Calculated properties

compound  space group  theory  theoretical electronic band gap [eV]
Mg2Cd2ZnS5  I-4m2  HSE06  3.02